[PET-OMAD-S (machine-learned potential)] Ca₃GaZn₂ [P4/mmm, tetragonal], (100) plane strained biaxially by +0.5%: E(ε) − E(0) = 0.206 meV/atom, mean in-plane stress σ∥ (positive = tensile) = 0.278 GPa
[optB88-vdW] H₂S₃SeY₂ [Pm, monoclinic], +1.5% strain along the [010] axis, no transverse cell relaxation: E(ε) − E(0) = 1.169 meV/atom, uniaxial stress σ (positive in tension) = 1.140 GPa
[PET-MAD-S 1.6 (machine-learned potential)] CuAl2-type NiTa₂, (001) plane strained biaxially by -1.5%: E(ε) − E(0) = 8.837 meV/atom, mean in-plane stress σ∥ (positive = tensile) = -6.160 GPa
[r2SCAN] Br₅CdClRbY [P1, triclinic], +2% strain along the [001] axis, no transverse cell relaxation: E(ε) − E(0) = 0.493 meV/atom, uniaxial stress σ (positive in tension) = 0.213 GPa
[SCAN] C40 CrSi₂, (0001) plane strained biaxially by -1.5%: E(ε) − E(0) = 7.407 meV/atom, mean in-plane stress σ∥ (positive = tensile) = -7.281 GPa
[PBEsol] γ-N₄Si₃ [Fd3̄m, cubic], sheared by +5.4% between the [001] and [110] axes: E(ε) − E(0) = 25.00 meV/atom, shear stress component = 17.86 GPa
[r2SCAN] InGa6P7 [R3m], +2% biaxial strain in the (0001) plane: E(ε) − E(0) = 9.642 meV/atom, mean in-plane stress σ∥ (positive = tensile) = 3.552 GPa
[PBEsol] Al3B2As5 [R3m], -1.2% biaxial strain in the (10-10) plane: E(ε) − E(0) = 3.402 meV/atom, mean in-plane stress σ∥ (positive = tensile) = -2.423 GPa
[PBEsol] F₄O₂Rb₂Te [I4/m, tetragonal], under uniaxial strain of -1.6% in the [001] direction: E(ε) − E(0) = 0.290 meV/atom, uniaxial stress σ (positive in tension) = -0.298 GPa
[PET-OMAD-S (machine-learned potential)] FeNi3Al4 [P4/mmm], -2.4% biaxial strain in the (100) plane: E(ε) − E(0) = 6.452 meV/atom, mean in-plane stress σ∥ (positive = tensile) = -3.782 GPa
[PET-OMat-S (machine-learned potential)] Ba₆S₂Se₃Te [C2/m, monoclinic], ε_biax = -3% in the (001) plane, all other strains zero: E(ε) − E(0) = 20.00 meV/atom, mean in-plane stress σ∥ (positive = tensile) = -3.091 GPa
[r2SCAN+D3(BJ)] HfSe₃ [P2₁/m, monoclinic], (001) plane strained biaxially by -1%: E(ε) − E(0) = 2.041 meV/atom, mean in-plane stress σ∥ (positive = tensile) = -1.406 GPa